Computed values

Compound & Space group & System & Functional & Remark & Result \\
\hline
hydroxylated monoclinic ZrO$_2$($\bar{1}$11) surface (4.5 bridging OH/nm²) & - & C atom (in C4H11N2Zr; bonded to 3 H and N; one of 3 alike) of the adsorbed product of the step O-Zr(NMe2)3* → O-Zr(NMe2)(NMeCH2)* + HNMe2 (earlier: Zr(NMe2)4 binds at O-H and loses NMe2 as HNMe2), areal coverage of 0.75 per square nanometer & PBEsol ΔSCF on r2SCAN+rVV10 geometries & not checked against measurements; the product may have lower forms & core-level C 1s binding-energy shift (relative to C bonded to 3 H and N in gaseous Zr(NMe2)4, a mean over 8 such atoms) -0.82 eV \\
zinc-blende indium(III) phosphide & - & phosphorus-on-indium antisite (P$_\text{In}$), N↑ − N↓ equivalent to 0 μB at q = +2 and 1 μB at q = +1 & HISS + one-dimensional multiphonon theory with HSE06 coupling & such values missed their lab check badly, and real capture can be far faster & direct multiphonon capture cross-section at 300 K (hole capture at charge +1) 5.6e-17 cm² \\
otherwise clean GaSb(110) surface & - & reaction H2(g) + Cl* → H* + HCl(g) (exchange with a surface group; the molecule's H atom bonds to the surface group's Cl atom, and the rest of the molecule stays on the surface) at a surface Ga atom, H* on an Sb next to the site, 1.58 nm² cell & r2SCAN+rVV10 & - & Bader charge of the reacting Cl atom at the transition state -0.46 e \\
amorphous phase of GeSe$_2$ & - & reaction Se-Se + H2S → Se-SH + H-Se of one molecule with one Se-Se bond, at a representative 2.35 Å bond whose attacked Se binds 1 Se and 1 Ge and whose leaving Se binds 1 Se and 1 Ge at 94° to the bond & transition-state theory on r2SCAN+rVV10 & not checked against measurements; a learned potential made the glass; the highest of 2 saddles; leaves out any barrier to the bond's final parting; a higher saddle may lie on the way; no tunnelling or back reaction & log10 of the prefactor in s⁻¹ (including the zero-point term, 25 °C) 13.5; log10 of the rate constant in s⁻¹ (once the molecule is beside the bond, 400 °C) 1.4; log10 of the rate per bond in s⁻¹ (in equilibrium with the gas at 1 bar, 400 °C) -3.4; log10 of the prefactor in s⁻¹ (including the zero-point term, 400 °C) 12.9; log10 of the rate constant in s⁻¹ (once the molecule is beside the bond, 900 °C) 6.2; log10 of the rate per bond in s⁻¹ (in equilibrium with the gas at 1 bar, 900 °C) 0.7 \\
gas-phase dissociative electron attachment e⁻ + MgCp(tBu) → MgCp⁻ + tBu & - & - & B2GP-PLYP-D3(BJ)//ωB97X-D3(BJ) & not checked against measurements & thermochemical threshold energy at 0 K 1.15 eV \\
Ru on the Al site at the coincidence interface between NiAl(110) and Ta-terminated TaN(0001) in the WC structure & - & ground-state solute site, one solute per 1.51 nm² of interface, lattice-matched at 13:20 surface cells with a 16.1° twist, TaN strained by 1.5% and -0.6% & r²SCAN & an idealized interface, with no sites tried inside the TaN & shortest Ru-Al distance from the solute 2.45 Å; shortest Ru-Ta distance from the solute 2.47 Å; shortest Ru-Ni distance from the solute 2.54 Å; Bader charge of the Ru solute -1.25 e; Voronoi volume of the Ru solute 13.8 Å³ \\
cubic boron arsenide (BAs) & F$\bar{4}$3m & Fe_B at the B core of the 90° Shockley partial dislocation, Burgers vector 1/6⟨112⟩, line along ⟨110⟩, glide plane (111), core structure: glide set, with the double-period reconstruction, one defect per 13.5 Å of line & HSE06 on r2SCAN geometries & not checked against measurements & most stable charge state (at the core, Fermi level at mid-gap) 0.00 e; most stable charge state (in the bulk, Fermi level at mid-gap) -1 e; transition level above the bulk valence band (+1/0, at the core) 0.44 eV; transition level above the bulk valence band (0/-1, in the bulk) 0.58 eV \\
(110)-oriented silicon in which every top surface atom carries one H atom & - & etch step H2O2(g) → H2O (near the surface, with no covalent bond to it) + O (on the site's own Si and its neighbour Si), with the surface's Si-Si (the named bond) parted (the first reaction of H2O2 near the Si-Si chain bond of (*Si)(*SiH)2SiF), 1.25 nm² supercell & HSE06-D3(BJ)//r2SCAN+rVV10 & its k-points omit Γ, so the gap may be too wide & calculated gap of the thin slab with its surface states (before the step) 2.51 eV; highest occupied level of the slab (before the step, relative to vacuum) -5.70 eV; lowest unoccupied level of the slab (before the step, relative to vacuum) -3.18 eV; calculated gap of the thin slab with its surface states (at the transition state) 1.19 eV; calculated gap of the thin slab with its surface states (with the products adsorbed) 2.48 eV \\
zinc-blende gallium(III) arsenide & - & vanadium incorporated on the gallium sublattice, charge -1, spin 3/2, about C3v symmetry, nucleus: Ga with 4 As at 2.42 to 2.46 Å, 3.93 Å from the atom with the most spin, mean of 3 alike & DD-PBE0 on HSE06 geometries & rough, as it's sensitive to the k-mesh; the isotropic part lacks core polarization & isotropic ⁶⁹Ga hyperfine coupling a 15.4 MHz; axial ⁶⁹Ga hyperfine coupling b (A∥ = a + 2b) 0.38 MHz \\
amorphous indium-gallium oxide (3:1 In:Ga) & - & In atom (neighbours O at 2.09, 2.11, 2.17 and 2.21 Å; H at 1.86 Å; nearest metal Ga at 3.40 Å; 1.86 Å from the defect) at an O vacancy with one H 2.6 Å away (charge 0; as H on metal; the missing O was bonded to 2 In and 1 Ga; the metals nearest to the vacant site are Ga at 1.9 Å, In at 2.3 Å, In at 2.3 Å, Ga at 3.0 Å and In at 3.4 Å) & r²SCAN & a learned potential made the glass; this form is never the stable one in HSE06 & net s spin on the atom (in its PAW sphere) -0.004 electrons; net p spin on the atom (in its PAW sphere) 0.001 electrons; net d spin on the atom (in its PAW sphere) 0.005 electrons \\
hydrogen-covered Si(001) with a (2×1) reconstruction & - & reaction CH3(g) + H* → CH4(g) (abstraction by a radical) at a surface Ge atom next to Ge, 2.36 nm² surface cell & transition-state theory on r2SCAN+rVV10 & this method missed its lab check on barriers & log10 of the rate of crossing the barrier in s⁻¹ (from the gas at 1 Torr, per free site, 400 °C) 4.8; log10 of the rate of crossing the barrier in s⁻¹ (from the gas at 1 Torr, per free site, 600 °C) 4.8; log10 of the rate of crossing the barrier in s⁻¹ (from the gas at 1 Torr, per free site, 800 °C) 4.9 \\
TaC & Fm-3m & In on C's site & optB86b-vdW on r2SCAN geometries & not checked against measurements & solution energy (against bulk In and diamond) 8.22 eV \\
α-cristobalite SiO2(101) with 4.9 single silanols per nm² & - & reaction O-Sn(tBu)(NMe2)2* + H2O → O-Sn(tBu)(NMe2)(OH)* + HNMe2 (co-reactant's ligand exchange; following O-H* + Sn(tBu)(NMe2)3 → O-Sn(tBu)(NMe2)2* + HNMe2; the grafted Sn is bonded to one O of the surface), 1.63 nm² cell & transition-state theory on HSE06-D3(BJ)//r2SCAN+rVV10 with a ωB97M-V cluster correction & r2SCAN+rVV10 missed its lab check on barriers; the products lie above the transition state & log10 of the rate constant of crossing the barrier in s⁻¹ (from the adsorbed state, 400 °C) 9.5 \\
gaseous Se(NH2)(NHtBu)⁻ & - & doublet, anion of: amido(tert-butylamido)selenium & ωB97X-D3(BJ) & the ion is at best metastable & shortest Se-N distance (center to ligand) 2.073 Å; longest Se-N distance (center to ligand) 2.094 Å; N-Se-N angle 151 degrees \\
clean (111) surface of copper & - & C atom (bonded to H, O and 2 C) of intact adsorbed AlMe2(OiPr), areal coverage of 0.67 per square nanometer & PBEsol ΔSCF on r2SCAN+rVV10 geometries & its lab check passed, but had no case like this & core-level C 1s binding energy (from the Fermi level, calibrated to one measured line) 286.10 eV \\
clean InSb(110) & - & reaction AsH3(g) → AsH2* + H* (dissociative adsorption; AsH2 goes to the In atom and H to the Sb atom) at two bonded surface atoms (bare In and bare Sb), 1.80 nm² cell & transition-state theory on rev-vdW-DF2//r2SCAN+rVV10 & r2SCAN+rVV10 missed its lab check on barriers & log10 of the rate of crossing the barrier in s⁻¹ (from the gas at 1 Torr, per free site, 300 °C) -3.0; log10 of the rate of crossing the barrier in s⁻¹ (from the gas at 1 Torr, per free site, 400 °C) -2.1; log10 of the rate of crossing the barrier in s⁻¹ (from the gas at 1 Torr, per free site, 500 °C) -1.4; log10 of the rate constant of crossing the barrier in s⁻¹ (from the adsorbed state, 300 °C) 3.3; log10 of the rate constant of crossing the barrier in s⁻¹ (from the adsorbed state, 400 °C) 4.7; log10 of the rate constant of crossing the barrier in s⁻¹ (from the adsorbed state, 500 °C) 5.6 \\
single Al adatom on bare CoSi2(111), ending in a Si-Co-Si trilayer & - & unreacted with the surface & RPBE & the same calculation in r2SCAN+rVV10 missed its lab check & binding energy against the free atom (positive if bound) 3.81 eV \\
hexagonal vanadium disilicide (VSi$_2$) & P6$_2$22 & C40 structure, (0001)[01$\bar{1}$0] shear, all other stress components relaxed & r²SCAN & - & shear modulus (at small strain) 146 GPa \\
Cr at the coincidence interface of Mo(110) with β-Si3N4(0001) & - & one solute atom per 1.05 nm², matched at 15:2 surface cells, rotated by 19.5°, Si3N4 strained by 3.6% and 1.5% & r²SCAN & not checked against measurements; an idealized interface, with no sites tried inside the Si3N4; the fracture surfaces are metastable; the parted face has a broken bond, near which the guest sits; includes a transfer of charge that parted faces wouldn't have & free-surface segregation energy from a substitutional site in bulk Mo (negative if bound) (solute on the Si3N4 fracture surface) -2.60 eV \\
N dangling bond backed by two Si in which Se replaces the N, close to the interface of Si$_3$N$_4$ and the polar faces of Al$_{0.25}$Ga$_{0.75}$N & - & 3.3 Å into the a-Si$_3$N$_4$ layer from interface 1 with the (0001) metal face of Al$_{0.25}$Ga$_{0.75}$N & HSE & one site in one model; shallow levels aren't counted; the carrier is trapped on other atoms nearby & stable charge with the Fermi level at the VBM of Al0.25Ga0.75N 2 e; stable charge with the Fermi level at the CBM of Al0.25Ga0.75N 0.00 e \\
HZO (HfZrO$_4$) & Pc & tantalum-lanthanum pair (Ta$_\text{Hf}$–La$_\text{Hf}$), polar orthorhombic phase, Hf and Zr in alternate (001) planes, charge -1, spin 1/2, about C1 symmetry, nucleus: O with 1 Ta at 1.97 Å, 1 Zr at 2.08 Å and 1 La at 2.40 Å, 1.97 Å from the atom with the most spin & r2SCAN on HSE06 geometries & - & quadrupole coupling eQVzz/h of ¹⁷O 2.23 MHz; net spin on the atom (in its Voronoi cell) 0.046 electrons \\
amorphous phase of In$_2$O$_3$ & - & one He atom, most favorable site in one cell, center to nearest glass atom 2.6 Å before insertion, shortest contact after insertion 2.62 Å for He–O, no thermal motion & r2SCAN+rVV10 & a learned potential made the glass & harmonic wavenumber of the guest with the glass held still (highest mode) 290 cm-1; harmonic wavenumber of the guest with the glass held still (2nd highest mode) 200 cm-1; harmonic wavenumber of the guest with the glass held still (3rd highest mode) 140 cm-1 \\
the aqueous cleavage of the Si-O bond of Si(OH)F2-OH by HF2⁻ & - & 3 further explicit waters, etchant at 1 mol/L, associative path & PBE0-D3(BJ)/SMD//B3LYP-D4 & this method missed its lab check; the change with temperature is unreliable & log10 of the Eyring rate per bond in s⁻¹ (80 °C, 1 mol/L of etchant) 7.8 \\
monoclinic hafnia & - & lithium-tin pair (Li$_\text{i}$–Sn$_\text{Hf}$), spin state with total moment 1 μB for defect charge 0 and 0 μB for defect charge -1, metastable form of the defect at charge 0 & HSE & one charge is never the lowest (negative U); the host also self-traps holes; such values missed their lab check & emission width at 0 K (hole capture at charge -1) 0.57 eV \\
amorphous multicomponent oxide with In, Ga and Zn cations in a mole ratio of 3:1:1 & - & O atom (bonded to 3 In and 1 Zn; 2.99 Å from the defect) at an O vacancy holding one H (charge +1; as H on metal; the missing O was bonded to 2 In and 1 Ga; nearest metals Ga at 1.8 Å, In at 2.1 Å, In at 2.6 Å, In at 3.2 Å and In at 3.7 Å) & HSE06 on r2SCAN geometries & such values missed their lab check; a learned potential made the glass & quadrupole coupling C_Q of ¹⁷O 2.49 MHz \\
gas-phase ion-pair formation e⁻ + Co(CO)2(NO)(thf) → Co(CO)2(thf)⁺ + NO⁻ + e⁻ & - & thf: tetrahydrofuran & B2GP-PLYP-D3(BJ)//ωB97X-D3(BJ) & not checked against measurements & thermochemical threshold energy at 0 K 7.13 eV \\
bixbyite lanthana & - & titanium interstitial defect (Ti$_\text{i}$) & r²SCAN & the spin is unsure; a lower state may be missing & local moment on the Ti atom (charge +2, in its PAW sphere) 1.38 μB; local moment on the Ti atom (charge +1, in its PAW sphere) 1.91 μB; local moment on the Ti atom (charge 0, in its PAW sphere) 1.89 μB \\
amorphous In-Zn oxide (In:Zn = 1:3) & - & Zn atom (bonded to 5 O; to 4 O without the defect; 3.35 Å from the defect) at interstitial H (charge -1; as H on metal; nearest metals Zn at 1.6 Å, Zn at 1.9 Å, In at 2.2 Å, Zn at 3.0 Å and Zn at 3.1 Å) & HSE06 on r2SCAN geometries & such values missed their lab check; a learned potential made the glass; usually not the lowest form at this charge; the sign means little, as η is near 1 & quadrupole coupling C_Q of ⁶⁷Zn -10.5 MHz \\
wurtzite aluminum nitride & - & silicon-hafnium pair (Si$_\text{Al}$–Hf$_\text{Al}$), ground-state configuration in each charge state & DD-r2SCAN & not checked against measurements & relaxation volume (charge 0) 7.8 Å³; slope of the formation energy with tensile biaxial strain in the (001) plane (charge 0) -146 meV/%; slope of the formation energy with tensile strain under uniaxial stress along [100] (charge 0, minimum over orientations) -79 meV/%; slope of the formation energy with tensile strain under uniaxial stress along [100] (charge 0, maximum over orientations) -19 meV/% \\
wurtzite CdS (P6₃mc) containing 1.2×10²¹ cm⁻³ of Al on the Cd site (6.25% substitution) & - & periodic impurity array (q = 0), undoped r2SCAN+rVV10 latt. params., w/o SOC & HSE06 on r2SCAN geometries & not checked against measurements & Fermi level above the conduction band edge (undoped host with as many electrons in jellium) 1.424 eV \\
cubic osmium monosilicide (OsSi) & Pm$\bar{3}$m & free-standing (110) nanofilm (thickness 1.25 nm), 6 atomic layers thick, [001] transport direction, T = 300 K & PBEsol + non-self-consistent spin-orbit coupling on rescaled r2SCAN geometries & not checked against measurements & ballistic conductance per width (Fermi level shifted by -0.2 eV) 11.3 G₀/nm; ballistic conductance per width (Fermi level shifted by -0.1 eV) 11.2 G₀/nm; ballistic conductance per width (Fermi level shifted by +0.1 eV) 10.5 G₀/nm; ballistic conductance per width (Fermi level shifted by +0.2 eV) 9.37 G₀/nm \\
β-ZrF$_4$(100) plus one ZrF$_4$ formula unit & - & ligand transfer F* + B(CH3)3 → CH3* + BF(CH3)2, which hands CH3 to the added Zr atom (originally bonded to 6 F), surface unit cell of 1.54 nm² & transition-state theory on HSE06-D3(BJ)//r2SCAN+rVV10 & r2SCAN+rVV10 missed its lab check on barriers; a lower path may exist; the products lie above the transition state & log10 of the rate of crossing the barrier in s⁻¹ (from the gas at 1 Torr, per free site, 150 °C) -5.1; log10 of the rate of crossing the barrier in s⁻¹ (from the gas at 1 Torr, per free site, 250 °C) -4.3; log10 of the rate of crossing the barrier in s⁻¹ (from the gas at 1 Torr, per free site, 350 °C) -3.7; log10 of the rate constant of crossing the barrier in s⁻¹ (from the adsorbed state, 150 °C) 3.8; log10 of the rate constant of crossing the barrier in s⁻¹ (from the adsorbed state, 250 °C) 5.2; log10 of the rate constant of crossing the barrier in s⁻¹ (from the adsorbed state, 350 °C) 6.1 \\